Simulation summary

Within a collision-limit estimate on ωB97M-V//PBE0-D3(BJ), the gas-phase reaction GeH3(vinyl) → GeH3 + vinyl (remark: not checked against measurements) is found to have a log10 of an upper bound on the high-pressure rate constant in s⁻¹ (200 °C) of -20.6, a log10 of an upper bound on the high-pressure rate constant in s⁻¹ (300 °C) of -13.8 and a log10 of an upper bound on the high-pressure rate constant in s⁻¹ (400 °C) of -9.0.
Within a collision-limit estimate on PBE0-D3(BJ), the gas-phase reaction WO2Me2 → WO2Me + Me (remark: not checked against measurements) is found to have a log10 of an upper bound on the high-pressure rate constant in s⁻¹ (200 °C) of -18.8, a log10 of an upper bound on the high-pressure rate constant in s⁻¹ (300 °C) of -12.3 and a log10 of an upper bound on the high-pressure rate constant in s⁻¹ (400 °C) of -7.8.